Simulation summary

## rocksalt TiC [Fm-3m, #225], N at the C position next to a vacancy on the C sublattice, ground-state configuration along the migration path
GGA-PBEsol results
remark: a rival form or path lies close; not checked against measurements
relaxation volume ΔV_rel: -0.6 Å^3

## organosilicate glass (SiCOH) with one methyl group to three Si (modelled as Si30C10O55H30), one CO2 molecule, at one cell's bottleneck, centred 1.24 Å from the nearest atom of the undisturbed glass, closest contact C to H 2.37 Å, at the transition state
r2SCAN+rVV10 results
remark: the glass is a bond-switching model; one of the path's saddles is unconfirmed, so the barrier may be too low
sum of the net Bader charges of the molecule's atoms: -0.04 e
longest molecular bond length: 1.170 Å
greatest distance moved by any atom of the glass: 1.45 Å
glass-network distortion energy ΔE_dist: 0.35 eV